Al_Ga with an additional H near the a-SiO2/a-InGaZnO4 interface, model 2, distance from interface 1 into the amorphous InGaZnO4: 4.1 Å; HSE06 hybrid DFT (remark: one site in one model; not checked against measurements); binding energy (positive if bound) relative to a free H atom (Fermi level at the VBM of amorphous InGaZnO4): 5.39 eV; binding energy (positive if bound) relative to a free H atom (Fermi level at mid-gap of amorphous InGaZnO4): 4.08 eV; binding energy (positive if bound) relative to a free H atom (Fermi level at the CBM of amorphous InGaZnO4): 2.76 eV
single Cu atom adsorbed on Ni(111); RPBE (remark: the same calculation in r2SCAN+rVV10 missed its lab check on metal adatoms); adsorption energy from the free atom (negative if bound): -2.529 eV
alpha-quartz silica (P3_221), Pd_{i} center, growth conditions chosen to minimise the dopant's formation energy, Pd chemical potential 0 eV referenced to the element; r2SCAN with HSE06 band edges (remark: a lower state may be missing; not checked against measurements); formation energy with Fermi level at valence band top (charge +1): -0.35 eV; formation energy with Fermi level at valence band top (charge 0): 3.90 eV; formation energy with Fermi level at valence band top (charge -1): 10.57 eV; formation energy with Fermi level at valence band top (charge -2): 17.53 eV; formation energy with Fermi level in mid gap: 3.55 eV
Rh adatom on the Al-terminated (111) surface of CsCl-type RhAl, unreconstructed surface, lowest-energy termination; RPBE + transition-state theory with r2SCAN vibrations (remark: the same calculation in r2SCAN missed its lab check on pure metals' adatoms; this ideal face wouldn't be stable in equilibrium); log10 of the defect's own diffusion coefficient in cm²/s at 300 °C: -18.6
the gas-phase reaction Pt(MeCp)HMe2 → Pt(MeCp)Me + CH4; ωB97M-V//PBE0-D3(BJ) (remark: not checked against measurements; a ground state's spin is unsure); reaction enthalpy at 298 K: 100.5 kJ/mol; Gibbs energy of reaction at 298 K and 1 bar: 58 kJ/mol; Gibbs energy of reaction at 500 K and 1 bar: 27 kJ/mol; Gibbs energy of reaction at 700 K and 1 bar: -3 kJ/mol
gaseous SiBr2I, name: dibromoiodosilyl radical; binary-encounter-Bethe (BEB) theory on Hartree-Fock orbitals with an ωB97M-V threshold (remark: not checked against measurements); peak total electron-impact ionization cross section: 15.7 Å²; electron energy at the peak of the ionization cross section: 58 eV
Si(100)-(2×1):H with one H per dimer atom, AsH3 adsorbed, supercell area 1.18 nm², p_gas = 10 Pa; transition-state theory on r2SCAN+rVV10 (remark: not checked against measurements); log10 of the equilibrium fractional coverage by the intact molecule, ignoring reactions (250 °C): -9.2
the reaction CH3C(C)C(C)CH2* → CH2C(C)C(C)CH2* + H* on Ru(0001); RPBE//rev-vdW-DF2; activation barrier from the adsorbed reactant: 1.12 eV
tetragonal (P42/nmc) HfO2 with Ce on 6.25% of the cation sites, clamped to the polar phase's (111) plane at -1% biaxial strain, in its own lowest orientation, one quasi-random Hf30Ce2O64 cell; r2SCAN+rVV10 (remark: not checked against measurements; the tetragonal cell is distorted, and is tetragonal only on average); mean optical permittivity: 4.68
3C-silicon carbide, Ca_{Si} center, charge state +1, 3 unpaired electrons, free-carrier scattering neglected; PBEsol (partly with r2SCAN force constants) + T-matrix and Boltzmann transport (remark: the same calculation in r2SCAN missed its lab check on dopants that give free carriers; the defect's scattering is probably a little low; leaves out scattering by the defect's spin or reorientation; may not be converged in the phonon mesh; rough, as it's largely extrapolated to long waves; from a small supercell, whose images affect the defect strongly); lattice thermal conductivity at 300 K (1e21 defects/cm³): 55.3 W/(m K)
dissociative ionization of gas-phase SiBr3I by electron impact to give SiBr3⁺ + I + 2e⁻; PBE0-D3(BJ)//ωB97X-D3(BJ) (remark: not checked against measurements); thermochemical threshold energy at 0 K: 10.60 eV
H atom transfer from adsorbed SiHCl to the Si-terminated NiSi2(111) surface, leaving SiCl*; RPBE//rev-vdW-DF2 (remark: not checked against measurements); reaction energy (each species adsorbed separately): 0.03 eV